YAu8Al4 (P-1), neutral Y-on-Au antisite (next to 4 Al, 5 Au and 1 Y), 26-atom cell, from the pure elements; HSE (remark: doubtful: it includes the strain energy of another functional's geometry); formation energy -1.5 eV
NiZn2Al6 (P31m), neutral Al vacancy (4-fold site), 27-atom cell, from the pure elements; GGA-PBEsol; formation energy 1.3 eV